Simulation summary

With transition-state theory on r²SCAN+rVV10, we obtain for the reaction Hf(OtBu)4 → C16H35HfO4* + H* (by C-H scission; Hf(OtBu)4 = tetrakis(tert-butoxo)hafnium) at a full inhibitor layer of butanethiol (bound by BuSH → C4H9* + S* + ½ H2; 2.7 per nm²) on bare W(110) (1.48 nm² cell, gas at 10 Pa) (remark: not checked against measurements; an unconfirmed saddle; assumes that the H is carried off; the inhibitors move aside, over an unknown barrier; with estimated vibrations) a log10 of the site-normalised net rate (s⁻¹) at 150 °C, parallel reactions not considered of -14.7, a log10 of the site-normalised net rate (s⁻¹) at 250 °C, parallel reactions not considered of -13.3 and a log10 of the site-normalised net rate (s⁻¹) at 350 °C, parallel reactions not considered of -12.3.
Calculations on the reaction O-H* + MoO2Cl2 → O-MoO2Cl* + HCl at a full inhibitor layer of benzenethiol (bound by PhSH + OH* → C6H5S* + H2O; 2.7 per nm²), less one molecule per cell, on a-Al$_{2}$O$_{3}$ slab with 7.2 surface OH per nm² (1.11 nm² surface unit cell, gas-phase pressure of 10 Pa) with transition-state theory on rev-vdW-DF2//r²SCAN+rVV10 (remark: not checked against measurements; one patch of a glass that a learned potential made; the slab has a lower form; with estimated vibrations) yield a log10 of the site-normalised net rate (s⁻¹) at 250 °C, parallel reactions not considered of -2.7, a log10 of the site-normalised net rate (s⁻¹) at 400 °C, parallel reactions not considered of -2.2 and a log10 of the site-normalised net rate (s⁻¹) at 550 °C, parallel reactions not considered of -1.8.